First-principles data

Compound; Space group; Functional; Remark; Formation energy [eV atom⁻¹]; experimental value
AgCl6FrSn; P312; r²SCAN+SOC; -; -1.31; -
cotunnite-type manganese difluoride; -; r²SCAN+rVV10; not the ground state; -2.88; MnF2 (P42/mnm): formation enthalpy -190 kcal/mol (298 K)